Computed values

| Crystal | Space group | System | Method | Remark | Result |
|---|---|---|---|---|---|
| rutile (TiO2) | - | Pt at an interstitial site (Pt_{i}) | DD-RSH-CAM | this charge state isn't settled | minimum Pt–O interatomic distance in charge state +4 1.94 Å; minimum Pt–O interatomic distance in charge state +2 1.95 Å |
| orthorhombic ZrO2 | Pca21 | Zr-site Pt (Pt_{Zr}) | DD-RSH-CAM | - | minimum Pt–O interatomic distance in charge state +2 1.92 Å; displacement of Pt from the lattice site in charge state +2 0.41 Å; minimum Pt–O interatomic distance in charge state +1 1.96 Å; displacement of Pt from the lattice site in charge state +1 0.39 Å; minimum Pt–O interatomic distance in charge state 0 1.98 Å; displacement of Pt from the lattice site in charge state 0 0.35 Å |
| B4 ZnO | - | Pt at an interstitial site (Pt_{i}) | HSE06 | this charge state isn't settled | minimum Pt–O interatomic distance in charge state +4 2.03 Å; minimum Pt–O interatomic distance in charge state +2 2.02 Å |
| rhombohedral ZnInGaO4 | R3m | Ga-site Pt (Pt_{Ga}) | DD-RSH-CAM | - | minimum Pt–O interatomic distance in charge state -1 2.00 Å; displacement of Pt from the lattice site in charge state -1 0.48 Å |